Calculated properties

| Compound | Theory | Shortest distance across [Å] | Interface dipole [eV] |
|---|---|---|---|
| Pm-3m TiIr3(110) on P-4m2 HgCdTe2(100) [zincblende (110)] | r2SCAN+rVV10 | 2.65 | 0.31 |
| Fm-3m Pt(100) on I41/amd In2S3(001) | r2SCAN+rVV10 | 2.30 | 1.09 |
| Pm-3m ZrRu(110) on Pbcn CaNb2O6(100) | r2SCAN+rVV10 | 2.13 | 3.78 |
| orthorhombic TiB(001)/hexagonal SrCuAs(10-10) | r2SCAN+rVV10 | 2.12 | 0.26 |
| C2/m TiO(001) on F-43m BeSe(110) | r2SCAN+rVV10 | 1.59 | -1.09 |
| cubic Co2FeAl(100)/tetragonal LaCuOS(001) | r2SCAN+rVV10 | 2.38 | 0.43 |
| cubic Rh(110)/cubic CoSb3(110) | r2SCAN+rVV10 | 2.47 | 0.30 |
| cubic DyH2(111)/rhombohedral Sr3V2O8(0001) | r2SCAN+rVV10 | 2.27 | 2.31 |